Within MACE-MPA-0 (machine-learned potential), Au4Cu3Zn (I4/mmm) is found to have a C44 of 59.73 GPa, a ν_VRH of 0.399, a polycrystalline longitudinal elastic wave velocity v_l of 3.391 km s⁻¹, a transverse acoustic velocity v_T in polycrystalline form of 1.388 km s⁻¹ and a Debye characteristic temperature from elastic data of 188.4 K.
LuScGa2O6 (P-3) was studied in DD-RSH-CAM, where its computed band-gap energy equals 5.82 eV.
SnGeSeTe (R3m) was studied in LDA, where its volume equals 25.9 Å3/atom.
Within N12, LaCuAl4Ge2 (R-3m) (remark: doubtful: it includes the strain energy of another functional's geometry) is found to have an E_f of -0.31 eV per atom.